Computed values

| Formula | Space group | Method | Mixing energy relative to AlP and AlAs in the F-43m structure [meV atom⁻¹] |
|---|---|---|---|
| Al2AsP | No. 115 | DFT-PBE | 9.029 |